DFT results

When Y at the (10-12)[1-210] symmetric tilt grain boundary of hcp Ru (one impurity atom per 0.69 nm²) is calculated with DFT (r2SCAN) (remark: this method missed its lab check), the solute binding energy at the most stable site relative to a substitutional site in bulk Ru, negative if bound is -1.51 eV.